Computed values

## NiIrRa2O6 (space group Fm-3m)
mBEEF results
maximum local spin moment: 1.716 μ_B